Calculated properties

Calculations on Pd2Te2I3Br (Pm) with rVV10 (remark: doubtful: the cell and its end members may not have kept one structure) yield a mixing energy relative to PdTeI₂ and PdTeBr₂ in the P21/m structure of 7.049 meV per atom. With rVV10, we obtain for AlScCl₆ (C2, #5) (fixed YAlCl₆ cell) a theoretical bandgap energy of 3.3 eV.